- CoIn3Mg in Pm-3m: rVV10 heat of formation 0.13 eV/atom
- AsBiRu in P2_1/c: PBEsol lowest optical phonon frequency at Γ (imaginary shown as negative) 54.55 cm⁻¹
- Ag6SnSb in P-6m2: r²SCAN heat of formation 0.04 eV/atom
- CuGa4Ni2Y in R-3m: r²SCAN a-axis length 4.064 Å, lattice parameter c 25.66 Å, ρ 7.450 g/cc, mean distance to the closest neighbouring atom 2.527 Å, minimum interatomic distance 2.457 Å
- Al2CoRh in P4/mmm: r²SCAN (remark: doubtful) magnetization M 0.07 μB/atom
- GeS4Sc5Se in C2/m: HSE12s calculated energy band gap 0.00 eV
- Co2CuZr3 in P4/mmm: EAM (force field) (remark: without LO-TO splitting) maximum zone-center phonon frequency (no LO-TO splitting) 225 cm⁻¹
- Ga2LaSc in P4/mmm, Sr_{La} center, 1 out of 8: r²SCAN substitutional energy 0.61 eV
- Cd3SSeTe in Pm, neutral V_{Se} center (site 2 of 2), 24-atom host supercell: PBEsol calculated width of the largest electronic gap close to EF 0.863 eV, calculated HOMO-LUMO energy gap ΔEHL 0.863 eV
- AlCr12GaGe2 in Fm-3: WC DOS within ~0.4 eV of EF 0.703 states/eV per atom
- As2GaIn3Sb2 in Pmm2, Te_{Sb} center, 1 out of 8: optB88-vdW (remark: doubtful: it includes the strain energy of another functional's geometry) substitutional energy -0.40 eV
- (100) orthorhombic perovskite LaO3Y surface, 9.1 Å thick film: PBEsol calculated smallest direct gap 3.202 eV